aqueous cleavage of the Al-O bond of Al(OH)2(H2O)-OAl(OH)2(H2O) (a cluster model of Al2O3) by oxalic acid, 1 M etchant, 3 more waters treated explicitly, bond from the metal to the incoming group forms first | LC-ωPBE-D3(BJ)/SMD//B3LYP-D4 (remark: this method missed its lab check; the change with temperature is unreliable; the metal has fewer neighbors than in many solids, so may react far more easily than its film; the metal may hold too few waters; ωB97M-V's barriers on metals are below measured ones; forms with a further bridge, which can be much lower, were left out) | log10 of the Eyring rate per bond in s⁻¹ (80 °C, 1 mol/L of etchant): 0.8
aqueous Sn(OH)₂F-OSn(OH)₃ + F⁻ reaction (Sn–O cleavage, SnO₂ cluster model), 1 M etchant, 3 more waters treated explicitly, bond from the metal to the incoming group forms first | ωB97M-V/C-PCM//B3LYP-D4 (remark: this method missed its lab check; the change with temperature is unreliable; the metal has fewer neighbors than in many solids, so may react far more easily than its film; the metal may hold too few waters; ωB97M-V's barriers on metals are below measured ones; forms with a further bridge, which can be much lower, were left out) | log10 of the Eyring rate per bond in s⁻¹ (80 °C, 1 mol/L of etchant): 5.1